Simulation summary

[HSE] Rh2Cu3Pt3 [C222]: density of electronic states g(E) within roughly 0.2 eV on either side of the Fermi level = 0.681 states/eV per atom
[r²SCAN] Ca2IrO4 [I4/mmm, tetragonal] (remark: doubtful: the cells may be in different spin or electronic states, so their differences needn't come from the stated change): density of electronic states g(E) within roughly 0.2 eV on either side of the Fermi level = 0.487 states/eV per atom, GH = 56.58 GPa, E_Hill = 152.3 GPa, C11 = 260.6 GPa, C12 = 171.7 GPa
[r²SCAN-L] WTa2S4Se2 [P-6m2, hexagonal], (0001) plane strained biaxially by -4.5%: density of electronic states g(E) within roughly 0.2 eV on either side of the Fermi level = 0.533 states/eV per atom
[GGA-PBEsol] TiCoNi2 [P4/mmm, tetragonal], (001) plane strained biaxially by +2%: density of electronic states g(E) within roughly 0.2 eV on either side of the Fermi level = 0.877 states/eV per atom, average vF = 1.920 10⁵ m/s, near-EF spin polarization = -57.33 %, largest atomic spin magnetic moment = 0.588 Bohr magnetons, MAE (positive for easy axis) = -0.011 meV atom⁻¹, magnetocrystalline anisotropy energy density (positive for an easy axis) = -0.153 MJ/m³